Within r2SCAN+rVV10, the reaction SiH3Cl(g) → SiH3* + Cl* (dissociative adsorption; SiH3 goes to the Ge atom and Cl to the Si atom) at neighbouring atoms of two dimers in one row (bare Si and bare Ge) on otherwise H-terminated Si(001)-(2×1) (2.36 nm² slab cell) (remark: not checked against measurements) is found to have an adsorption energy prior to reaction, negative for binding of -0.46 eV and a ΔE_rxn from the separated reactants to the product of -2.37 eV.

The reaction O-Zr(C5H5)(NMe2)2* + O3 → O-Zr(NMe2)2(C5H5O3)* (oxidant's insertion; following O-H* + ZrCp(NMe2)3 → O-Zr(C5H5)(NMe2)2* + HNMe2; the grafted Zr is bonded to one O of the surface) on α-cristobalite SiO2(101) with single silanols (one OH per surface Si) at 4.9 per nm² (1.63 nm² slab cell) was studied in transition-state theory on r2SCAN+rVV10 (remark: not checked against measurements; one determinant describes ozone poorly), where its decadic logarithm of the rate per available site in 1/s, from the gas phase over the barrier, at 1 Torr and 200 °C equals 2.7, its decadic logarithm of the rate per available site in 1/s, from the gas phase over the barrier, at 1 Torr and 300 °C equals 2.4 and its decadic logarithm of the rate per available site in 1/s, from the gas phase over the barrier, at 1 Torr and 400 °C equals 2.3.

Within DD-PBE0, nitrogen incorporated in place of oxygen in the amorphous InGaZnO4 network (O site originally coordinated by Zn (1.96 Å) and two In (2.03 and 2.08 Å)) (remark: a learned potential made the glass; not checked against measurements, and a related check on crystals missed; a single hole may be bound too weakly; one site in one model) is found to have an effective U of the defect of 1.36 eV.

Within DFT-r2SCAN, Al-site Cl at the [1-10] symmetric tilt Σ3 (112) grain boundary in CsCl-type IrAl (1 solute atom per 0.88 nm²) (remark: not checked against measurements) is found to have a change in ideal work of separation per segregant atom, Rice-Wang thermodynamic model, segregant at its most favourable site on either fracture surface (negative if embrittling) of -4.22 eV, a change in work of separation per area, solute in the most favourable surface site on either side of the fracture of -0.77 J m⁻² and an E_seg^FS (substitutional in bulk IrAl → lowest-energy site on either fracture surface, negative = bound) of -5.56 eV.

*CH3OH → *CH3O + *H over Ru(10-11) was studied in harmonic transition-state theory on r2SCAN+rVV10//rev-vdW-DF2 (remark: the same calculation in rev-vdW-DF2 missed its lab check on barriers), where its log10(k_f/s⁻¹) at 200 °C equals 8.8, its log10(k_f/s⁻¹) at 300 °C equals 9.4, its log10(k_f/s⁻¹) at 400 °C equals 9.9, its log10 of the reverse reaction rate per site in s⁻¹ at unit coverages and 300 °C equals -0.2 and its log10 of the reaction probability per gas-surface collision at 300 °C equals 0.0.

The band of the C-H stretch of CH3 bonded to N (the 2nd highest in wavenumber of 3 such; 2 modes per cell) at the reacting site after the step SiMe3(NMe2) → SiMe3* + NMe2* on clean α-Al2O3(0001) surface (lateral cell size 1.4 nm²) was studied in r2SCAN+rVV10 (remark: such values missed their lab check in r2SCAN+rVV10; the product may have lower forms), where its intensity-weighted centroid of the harmonic frequencies equals 2925 cm^-1, its anharmonicity-corrected wavenumber (Morse model) equals 2795 cm^-1 and its vibrational wavenumber in the harmonic approximation with hydrogen exchanged for deuterium equals 2152 cm^-1.

Within rev-vdW-DF2//r2SCAN+rVV10, tetrakis(dimethylamido)hafnium adsorbed on a full inhibitor layer of (dimethylamino)trimethylsilane (bound by SiMe3(NMe2) + H* → SiC3H9* + C2H7N; 2.7 per nm²) on a-WO3 with 4.1 OH/nm² (W native oxide model) (lateral cell area: 1.46 nm²) (remark: not checked against measurements; one patch of a glass that a learned potential made) is found to have a molecular adsorption energy (negative if bound) of -0.57 eV.

the 180° wall between polar domains on the (10-10) plane of wurtzite LiI (zigzag IDB*, +3% biaxial strain in the c-plane) was studied in HSE06 on r2SCAN+rVV10 geometries (remark: not checked against measurements; small changes of the gap are unreliable), where its computed E_g (of a single domain, on the supercell's k-mesh) equals 5.17 eV, its computed E_g (with the walls, on the supercell's k-mesh) equals 5.16 eV, its VBM shift relative to a single domain equals 0.02 eV and its CBM relative to the single-domain CBM equals 0.00 eV.